compound, system, functional, remark, result
"RhAl (CsCl prototype), Σ3 (111)[1-10] symmetric tilt grain boundary, Nb on Al site", one impurity atom per 0.61 nm², RPBE, not checked against measurements, segregation energy from a substitutional site in bulk RhAl (negative if bound) (most stable site) -0.38 eV
"MIM structure with a monoclinic HfO2(010) dielectric, TiN(001) electrodes and 7.5 × 10¹⁴ cm⁻² of excess O", "Al on Ti's site (in the electrode's outer plane; nearest its centre are Al at 0.0 Å, O at 1.8 Å and N at 2.1 Å) in a stack", PBEsol on r2SCAN geometries, atoms' shifts narrowly missed their lab check; one small model of the interface, "initial-state O 1s binding-energy shift caused by the defect (one atom 1.8 Å from the defect's centre) -0.37 eV; initial-state N 1s binding-energy shift caused by the defect (one atom 2.1 Å from the defect's centre, the 3rd highest in value of 3 sorts there) -0.29 eV; initial-state N 1s binding-energy shift caused by the defect (one atom 2.1 Å from the defect's centre, the 2nd highest in value of 3 sorts there) -0.22 eV; initial-state N 1s binding-energy shift caused by the defect (one atom 2.1 Å from the defect's centre, the highest in value of 3 sorts there) -0.15 eV; initial-state N 1s binding-energy shift caused by the defect (one atom 2.2 Å from the defect's centre) -0.18 eV; initial-state N 1s binding-energy shift caused by the defect (one atom 2.4 Å from the defect's centre) -0.28 eV"